Calculated properties

Task: estimate the r2SCAN meta-GGA result for Sc3Mo2Si3 in P63/mcm.
Answer: lightness (L*) 78, a* 0.00, CIELAB b* 4 and CIELAB chroma 4

Q: What does r2SCAN meta-GGA give for Ba2Au5Ga in I4mm?
A: The lightness (L*) is 78, the a* is -2, the CIELAB b* is 0.00 and the CIELAB chroma is 2.

Task: estimate the r2SCAN meta-GGA result for TbFeSi (terbium iron silicide) in P4/nmm.
Answer: lightness (L*) 73, a* 4, CIELAB b* 3 and CIELAB chroma 5

Task: estimate the r2SCAN meta-GGA result for intermetallic Sc2RhSn6 in Cmmm.
Answer: lightness (L*) 80, a* 2, CIELAB b* 0.00 and CIELAB chroma 2

Q: What does r2SCAN meta-GGA give for TiTa2P (titanium tantalum phosphide) in Cmcm?
A: The lightness (L*) is 77, the a* is 0.00, the CIELAB b* is 2 and the CIELAB chroma is 2.

Q: What does r2SCAN meta-GGA give for Zr5Ga2Si2 (zirconium gallium silicide) in Cmce?
A: The lightness (L*) is 76, the a* is 0.00, the CIELAB b* is 2 and the CIELAB chroma is 2.

Task: estimate the r2SCAN+rVV10 result for HgMnSe2 (mercury manganese selenide) in R-3m.
Answer: lightness (L*) 72, a* 1, CIELAB b* 1 and CIELAB chroma 1

Q: What does r2SCAN meta-GGA give for La4Ag3Au in Pmm2?
A: The lightness (L*) is 79, the a* is 5, the CIELAB b* is 14 and the CIELAB chroma is 15.